First-principles data

ordered RbVBr2.5Cl0.5 (Amm2, No. 38); DFT (r2SCAN) (remark: not the ground state); net magnetic moment: 0.60 μB per atom
Mg2Co3Ga (R-3m); LDA (VWN); net magnetic moment: 0.57 μB per atom
VInSbF6 (P3, No. 143); DFT (r2SCAN); net magnetic moment: 0.33 μB per atom
CoRh3O8 (R-3m, No. 166); vdW-DF-cx; net magnetic moment: 0.11 μB per atom
W3Pt6CoCu2 (Cmmm, No. 65); DFT (r2SCAN); net magnetic moment: 0.20 μB per atom
Co8SiGe3 (Pm-3m); DFT (PBEsol) (remark: doubtful); net magnetic moment: 0.15 μB per atom
Co2GaGe (Fm-3m), +4.5% biaxial strain in the (001) plane; DFT (LDA); net magnetic moment: 0.16 μB per atom
CaFeOTe (P21/m); hybrid DFT (HSE06); net magnetic moment: 0.00 μB per atom